Calculated properties

compound; system; theory; remark; ground-state intrinsic atomic orbital charge q_IAO of O [e]
a-SiO2 on a-InGaZnO4 (model 2); "O atom (bonded to 1 H at 0.97 Å, 1 Ga at 1.99 Å, 1 Zn at 2.17 Å and 1 In at 2.20 Å; bonded to the added H; 3.2 Å into the amorphous InGaZnO4 from the interface) at Cu on Ga's site with added H (charge 0; spin moment 1 μB; 3.6 Å into the amorphous InGaZnO4 from the interface) in a stack"; HSE06 hybrid DFT; "one small model of the interface; a lower structure may be missing"; -0.79
HfO2 (amorphous) on WSe2 (monolayer); "O atom (bonded to 1 Hf at 1.78 Å; 0.0 Å from the defect's centre; 1.0 Å into the amorphous HfO2 from the interface) at an O dangling bond (backed by one Hf) (charge -1; 1.0 Å into the amorphous HfO2 from the interface) in a stack"; HSE06 on HSE06+D3(BJ) geometries; one small model of the interface; -0.74
HfO2/SiO2 gate stack on Si(001); "added O atom (bonded to 2 Si at 1.62 Å with an angle of 162°; 3.5 Å into the Si from the Si/SiO2 interface at the channel's upper face) at interstitial O (charge 0; 3.5 Å into the Si from the Si/SiO2 interface at the channel's upper face) in a stack"; HSE06 hybrid DFT; one small model of the interface; -0.92
amorphous HfO2 film on amorphous In3GaZn2O8; "added O atom (bonded to 1 O at 1.45 Å, 1 Zn at 2.12 Å and 1 Hf at 2.21 Å; 1.0 Å into the amorphous HfO2 from the interface) at interstitial O (charge 0; 1.0 Å into the amorphous HfO2 from the interface) in a stack"; HSE06 hybrid DFT; one small model of the interface; -0.55
SiO2/4H-SiC structure (polar faces) after nitridation; "O atom (bonded to 2 Si at 1.63 to 1.64 Å with an angle of 119°; 3.6 Å from the defect's centre; 0.9 Å into the amorphous SiO2 from the interface at the Si face (0001) of 4H-SiC) at interstitial H (charge -1; 3.1 Å into the amorphous SiO2 from the interface at the Si face (0001) of 4H-SiC) in a stack"; HSE06 hybrid DFT; one small model of the interface; -0.90
amorphous ZrO2 film on amorphous Al2O3; "O atom (bonded to 3 Zr at 2.00 to 2.10 Å; 2.5 Å from the defect's centre; 1.5 Å into the amorphous ZrO2 from the interface) at an O vacancy (charge 0; 1.9 Å into the amorphous ZrO2 from the interface) in a stack"; HSE06 hybrid DFT; one small model of the interface; -0.74
Al2O3-on-GaN heterostructure with (0001) substrate orientation; "O atom (bonded to 3 Al at 1.81 to 1.97 Å; 1.6 Å from the defect's centre; 3.4 Å into the amorphous Al2O3 from the interface at the N face (000-1) of GaN) at interstitial H (charge +1; 2.1 Å into the amorphous Al2O3 from the interface at the N face (000-1) of GaN) in a stack"; HSE06 hybrid DFT; "one small model of the interface; the glass has partly ordered; includes a wider rearrangement of the stack"; -0.88